InGa6N3As4 in R3m, no. 160
functional: DFT-PBEsol
formation energy: -0.12 eV per atom

V2WFe in Fm-3m, no. 225
functional: DFT-r2SCAN
density: 10.91 g/cm³
average distance from each atom to its closest neighbor: 2.565 angstrom
length of lattice vector a: 5.924 angstrom
mean distance between the tungsten site and the 8 closest atoms: 2.565 angstrom

Ca4SnTe5 in I4/mmm, no. 139, P = 4.5 GPa
functional: DFT-r2SCAN
orientationally averaged effective hole mass (harmonic average): 0.075 m_e

BaSn2Te3 in P-3m1, no. 164, P3m1 atomic arrangement with 17% mixed pairs
functional: r2SCAN0
theoretical band gap: 1.43 eV

NbWCN in P3m1, no. 156, P = 6 GPa
functional: DFT-r2SCAN
average volume per atom: 10.6 A^3/atom

Ag2In4BiSbSe4 in C222
functional: PBE0
theoretical lowest direct band-gap energy E_dir: 0.502 eV

ordered Mo0.25W0.75Co2 in P-4m2, no. 115
functional: DFT-r2SCAN
magnetic moment per atom: 1.34 μB/atom

Mg6Te5Se in C2/m, no. 12, uniaxial strain ∥ [010]: -3.6%, transverse dimensions constant
functional: DFT-PBEsol
theoretical lowest direct band-gap energy E_dir: 0.718 eV

VWO5 in C2/c, no. 15
functional: DFT-PBEsol
formation energy: -2.26 eV per atom

MnPt14Sn in P4/mmm, no. 123
functional: DFT-HSE06
theoretical band gap: 0.00 eV

C10H10Br2CdN6O2 in P-1, no. 2, using the C10H10Cl2CdN6O2 cell parameters
functional: DD-r2SCANH
theoretical band gap: 4.61 eV

MgMnTeO6 in P312
functional: DFT-PBEsol
remark: not the ground state
elastic stiffness c33: 157.0 GPa
elastic stiffness c44: 54.98 GPa
maximum spin magnetic moment on a single atom: 2.645 μ_B
E_MAE (easy axis > 0): 0.014 meV per atom
magnetocrystalline anisotropy energy density (positive for an easy axis): 0.214 MJ/m³
M_orb for the most magnetic atomic species: -0.020 μ_B